{"compound": "barium metagermanate", "space_group": "P2₁/c", "method": "r²SCAN", "magnetization M [Bohr magnetons per atom]": 0.00}
{"compound": "ZnCdMg₁₄O₁₆", "space_group": "P4/mmm", "method": "DD-RSH-CAM with spin-orbit coupling", "calculated band gap [eV]": 6.48}